Calculated properties

TiSiC2 (space group Cm), Sb_Si (site 4 of 5), 10% Sb doping / HSE03 / theoretical largest eigenvalue gap in the neighborhood of the Fermi level: 1.084 eV / theoretical energy gap between occupied and unoccupied states: 0.154 eV / total magnetization of the cell: 1 μ_B / max. atomic spin moment ms: 0.125 μ_B
Sn7Si5 (space group P3m1) / PBEsol / cell parameter a: 4.248 Å / unit-cell edge length c: 21.47 Å
YAl5N6 (space group C2/m) / PBE / density: 4.448 g/cm³ / mean nearest-neighbor separation: 2.047 Å / cell parameter a: 15.59 Å / length of lattice vector b: 3.000 Å / unit-cell edge length c: 5.212 Å / conventional unit-cell parameter β: 109.5 degrees
Li4RhH4 (space group I4/m), (001)-oriented surface, 8.0 Å thick layer / r²SCAN / D(E) averaged from about 0.2 eV below to about 0.2 eV above EF: 0.163 states/eV per atom
MoSi2C3 (space group P3m1), B_C (site 1 of 6), 1-in-24 replacement / PET-MAD-S 1.6 (machine-learned potential) / ΔE_sub: 0.60 eV
TiVO4 (space group P1), neutral V vacancy, 36-atom cell / r²SCAN (remark: doubtful) / D(E) averaged from about 0.4 eV below to about 0.4 eV above EF: 0.100 states/eV per atom / spin polarization ratio near the Fermi energy: 73.37 %
WMoN2 (space group P63/mmc) / PBEsol / cell parameter a: 2.829 Å / unit-cell edge length c: 11.41 Å
SeS (space group P2) / PBE+D3(BJ) (remark: doubtful) / conduction-band effective mass: 0.32 mₑ